Computed values

[r²SCAN + harmonic transition-state theory] Al2Pt in Fm-3m, Cl(i) diffusion, Cl on the Pt sublattice in equilibrium, displaced Pt ejected, ambient 1 bar of Cl2, dilute-limit, compound formation neglected (remark: not checked against measurements; the lowest interstitial has a host atom off its site, which may take a high barrier to reach; in the undisturbed crystal it would dissolve less, bind to vacancies much more strongly and perhaps move faster; an unconverged hop may be higher; reaching this path from the most stable site may cost more): log10 of the permeability in atoms/(m s) (100 °C) = -17.9, log10 of the permeability in atoms/(m s) (400 °C) = -1.7, log10 of the permeability in atoms/(m s) (800 °C) = 5.8